First-principles data

| Crystal | Space group | System | Method | Remark | Result |
|---|---|---|---|---|---|
| K2SbNbO6 | Pm, #6 | - | PBE0@PBE | - | theoretical minimum direct energy gap 4.030 eV |
| ZrSiO4 | P2 | - | PBEsol0 | - | theoretical minimum direct energy gap 7.223 eV |
| intermetallic IrCuAl6 | P-6m2, #187 | under 5 GPa | PBE | - | average volume per atom 15.0 Å³ per atom |
| Cd2InAsO2 | I4/mmm, #139 | - | r²SCAN | - | density of states within about 0.2 eV of the Fermi energy 0.094 states/eV per atom |
| 1T-titanium diselenide | P-3m1, #164 | under biaxial strain of -2.4% in the (0001) plane | PBE+D3(BJ) | - | relative change in the (0001) interplanar spacing 1.425 % |
| intermetallic Fe2CoPd5 | P4/mmm, #123 | under biaxial strain of -0.75% in the (100) plane | PBEsol | - | density of states within about 0.2 eV of the Fermi energy 0.713 states/eV per atom; spin polarization near E_F -56.69 %; largest on-site spin moment 3.097 μB; strain-induced change in total energy 1.769 meV/atom; average in-plane stress (σ_xx + σ_yy)/2 (tensile > 0) -2.760 GPa |
| molybdenum rhenium sulfide Mo3ReS8 | P-6m2, #187 | under biaxial strain of +2.4% in the (0001) plane | PBEsol | doubtful | density of states within about 0.4 eV of the Fermi energy 0.273 states/eV per atom |
| intermetallic IrPtCu9Al | Imm2, #44 | - | MACE-MPA-0 (machine-learned potential) | - | enthalpy of formation -0.06 eV/atom |
| hafnium zirconium tantalum selenide HfZrTa2Se8 | P2/m, #10 | under biaxial strain of +3% in the (001) plane | r²SCAN+D3(BJ) | - | average volume per atom 24.6 Å³ per atom |
| barium zirconium titanium oxide Ba2ZrTiO6 | P4/mmm, #123 | -3% strain applied along the [110] axis | PET-OMAD-S (machine-learned potential) | - | strain-induced change in total energy 11.05 meV/atom; applied uniaxial stress (σ > 0 for tension) -9.076 GPa |
| intermetallic RuPtPdNi | Pmmm, #47 | [001]–[010] shear strain: +4.5% | PBE | - | theoretical bandgap 0.00 eV |
| GeSi11 | R3, #146 | - | r²SCAN | - | lowest optical-branch frequency at the BZ center (negative for an imaginary mode) 101.4 cm^-1 |
| intermetallic W2RhCo5 | Amm2, #38 | under biaxial strain of +2% in the (100) plane | PBEsol | - | density of states within about 0.2 eV of the Fermi energy 0.703 states/eV per atom; spin polarization near E_F -17.84 %; largest on-site spin moment 0.437 μB; average in-plane stress (σ_xx + σ_yy)/2 (tensile > 0) 10.76 GPa |
| zinc indium aluminum oxide Zn4InAlO7 | P63/mmc, #194 | - | SevenNet-0 (machine-learned potential) | - | lowest optical-branch frequency at the BZ center (negative for an imaginary mode) 25.69 cm^-1 |
| LiNO3 | R-3c | +0.5% uniaxial strain along [11-20] | PBEsol | - | strain-induced change in total energy -0.011 meV/atom; applied uniaxial stress (σ > 0 for tension) 0.453 GPa |
| WMoS3Se | P3m1 | - | GFN1-xTB (tight binding) | doubtful: it relaxed to a cell whose proportions differ from the given one's by over 8% | average volume per atom 17.7 Å³ per atom |